First-principles data

When the V_Zn-Sn_Zn complex in ZnO (charge +2, spin 1, about Cs symmetry, nucleus: Sn with 5 O at 1.93 to 2.33 Å, part of the defect, 4.42 Å from the atom with the most spin) is calculated with DD-PBE0 on HSE06 geometries (remark: the isotropic part lacks core polarization), the isotropic ¹¹⁹Sn hyperfine coupling constant A_iso is 6.40 MHz and the axial component b of the tin-119 hyperfine tensor (A∥ = A_iso + 2b) is -0.21 MHz.